DFT results

crystal, space group, system, functional, calculated min. direct gap [eV]
BaSrBi4O12, C2/m, +1.6% biaxial strain in the (001) plane, HSE06 hybrid DFT, 2.725
triclinic C10H10O4Te2, "P-1, No. 2", external pressure of 0.5 GPa, GW (G0W0@r2SCAN), 4.986
tetragonal CHN, -, external pressure of 2 GPa, r2SCAN+D3(BJ), 6.641
cubic F6HgMgRb2, "Fm-3m, No. 225", -, r2SCAN meta-GGA, 3.726